Task: estimate the r2SCAN meta-GGA result for a neutral Ge interstitial in Si5GeN8 (space group Pm) (28-atom cell, from the pure elements) (remark: doubtful: it includes the strain energy of another functional's geometry).
Answer: ΔE_f 6.11 eV

Task: estimate the RPBE result for a neutral Ge vacancy (VGe) in GeSi5 (space group I-4m2, #119) (30-atom cell, Ge-rich growth conditions) (remark: doubtful: it includes the strain energy of another functional's geometry).
Answer: ΔE_f 2.64 eV

Q: What does DFT (PBEsol) give for a neutral Li vacancy (VLi) (site 2 of 2) in CdLi3Na3Br8 (space group C2/m, #12) (30-atom supercell, elemental reference states)?
A: The ΔE_f is 3.94 eV.

Q: What does DFT (PBEsol) give for a neutral Hf vacancy (VHf) in AlB2-type HfB2 (space group P6/mmm, #191) (24-atom cell, B-rich growth conditions) (remark: doubtful: it includes the strain energy of another functional's geometry)?
A: The ΔE_f is 2.56 eV.